(11$\bar{2}$0) Mn$_2$SnF$_6$ surface in P$\bar{3}$1m, slab thickness = 8.3 Å by r²SCAN+rVV10 => net moment 1.1 μB per atom
(010) ScGaN$_2$ surface in C2/m, slab thickness = 7.7 Å by hybrid DFT (HSE06) (remark: doubtful: the cell's symmetry or starting geometry may have kept it from a lower structure) => calculated smallest direct gap 1.355 eV
In$_2$SbTe in P4/mmm by DFT (PBEsol) => lowest optical phonon at the zone centre (negative if imaginary) 21.22 cm⁻¹
ScPt5P in P4/mmm, neutral Sc vacancy, 28-atom cell, from the pure elements by optB88-vdW (remark: doubtful: it includes the strain energy of another functional's geometry) => defect formation energy 5.0 eV
PtIn$_2$ in Fm$\bar{3}$m, Ge dopant on an In site (GeIn), site fraction 1/16 by r²SCAN+SOC => substitution energy 0.6 eV
Fe$_8$N in I4/mmm by DFT (PBEsol) => spin polarisation near the Fermi level -12.67 %, largest spin moment on one atom 2.740 μB [observed: ordered moment = 2.8 μB (α'', powder, for Fe, 298 K, average over Fe sites, approximate, neutron diffraction)]
CoPt2 in I41/amd, (001) surface, 11.4 Å film by hybrid DFT (HSE06) => work function 5.0 eV
(0001) Fe$_2$Co$_3$ surface in R$\bar{3}$m, slab thickness = 10.1 Å by EAM (force field) (remark: not the ground state) => surface energy 1.3 J/m²
(11$\bar{2}$0) Ni$_2$Ag$_2$In$_5$Bi surface in P3m1, slab thickness = 6.8 Å by r²SCAN+rVV10 => calculated band gap 0.0 eV
(110) TiTa$_2$ surface in I4/mmm, slab thickness = 13.9 Å by DFT (PBEsol) => work function 4.8 eV
Hf$_3$ZrRh$_2$ in P4mm, vanadium dopant on a Hf site (next to 5 Hf, 4 Rh and 4 Zr), site fraction 1/12 by GAM => density of states within about 0.4 eV of the Fermi level 0.814 states/eV per atom
Nb3Ga2C in P4132, (001) surface, 3.5 Å film by HISS+SOC => calculated band gap 0.0 eV
IrCuAl2 in Fm-3m, Ga substituting for Al, 1 in 16 by hybrid DFT (HSE06) => substitution energy 0.7 eV
TiNb5Ni9 in Cm by hybrid DFT (HSE06) => volume 13 Å³ per atom
glaserite-type K$_3$ScV$_2$O$_8$, neutral O vacancy (Vac$_\text{O}$) (2-fold site), 42-atom supercell by DFT (r2SCAN) (remark: doubtful) => calculated widest gap near the Fermi level 1.806 eV, calculated gap between filled and empty levels 0.000 eV
Ru2Co3Ni in P3m1, (11-20) surface, 6.5 Å film by HSEsol => calculated band gap 0.0 eV